DFT results

[r²SCAN] Pd2Al3 (P-3m1), free-standing 1.03 nm diameter [10-10] nanowire, 38 atoms per repeat, as Al22Pd16: density of states at the Fermi level = 0.298 states/(eV atom)
[LDA on PBEsol geometries] Al3Sc (scandium trialuminide) (No. 221), S randomly substituted for Al, concentration 4% on the aluminum sublattice, 2.9 per 100 sites overall: density of states at the Fermi level = 0.36 states/(eV atom)
[PBEsol] RuAl (ruthenium monoaluminide) (No. 221), Rh randomly substituted for Ru, concentration 50% on the ruthenium sublattice, 25.0 per 100 sites overall: density of states at the Fermi level = 0.41 states/(eV atom)
[LDA on PBEsol geometries] TiSi2 (titanium disilicide) (No. 70), In randomly substituted for Si, concentration 18% on the silicon sublattice, 11.9 per 100 sites overall: density of states at the Fermi level = 0.52 states/(eV atom)
[r²SCAN] Al2Sc (Fd-3m), free-standing 0.62 nm thick (110) film, 5 atomic layers, both faces Al-terminated (remark: magnetic here, unlike the bulk, perhaps spuriously; functionals differ widely on its moments): density of states at the Fermi level = 0.649 states/(eV atom)
[r2SCAN on PBEsol geometries] Ta2N (tantalum heminitride) (No. 164), Ru randomly substituted for Ta, concentration 5% on the tantalum sublattice, 3.0 per 100 sites overall: density of states at the Fermi level = 0.39 states/(eV atom)
[PBEsol + non-self-consistent spin-orbit coupling on rescaled r2SCAN geometries] TaSi2 (tantalum disilicide) (No. 180), isolated 1.2 nm thick (10-10) slab, 17 atomic planes, both surfaces truncated at the Si plane 0.66 Å above the next Si plane: density of states at the Fermi level = 0.510 states/(eV atom)
[PBEsol + non-self-consistent spin-orbit coupling on rescaled r2SCAN geometries] Ru2Al3 (No. 139), isolated 1.43 nm thick (001) slab, 10-atomic-layer slab, Al-terminated on both sides, unrelaxed spacing of 1.26 Å to the subsurface Ru layer: density of states at the Fermi level = 0.206 states/(eV atom)